Computed values

Formula, System, Functional, Result
gaseous AlH(NEtMe)⁻, "singlet, anion of: (ethylmethylamido)hydridoaluminium", ωB97X-D3(BJ), distance between the central Al atom and a coordinating H atom 1.704 angstrom; r(Al-N) 1.869 angstrom; H–Al–N angle 96 deg
gaseous AlHF⁻, "singlet, anion of: fluorohydridoaluminium", ωB97X-D3(BJ), r(Al-H) 1.717 angstrom; r(Al-F) 1.740 angstrom; F–Al–H angle 98 deg
gaseous AlHEt2, -, PBE0-D3(BJ), "R(Al-H), central atom-ligand 1.596 angstrom; R(Al-C), central atom-ligand 1.962 angstrom; q_IAO of the central Al 0.98 e; Bader charge of the central Al atom 2.25 e"
gaseous AlH2(nPr), name: dihydrido(propyl)aluminium, ωB97X-D3(BJ), distance between the central Al atom and a coordinating H atom 1.591 angstrom; distance between the central Al atom and a coordinating C atom 1.954 angstrom; smallest C–Al–H valence angle 119 deg; largest angle subtended at Al by C and H 122 deg; H–Al–H angle 119 deg
gaseous AlH(iBu), name: hydrido(isobutyl)aluminium, ωB97X-D3(BJ), distance between the central Al atom and a coordinating H atom 1.610 angstrom; distance between the central Al atom and a coordinating C atom 1.972 angstrom; C–Al–H angle 115 deg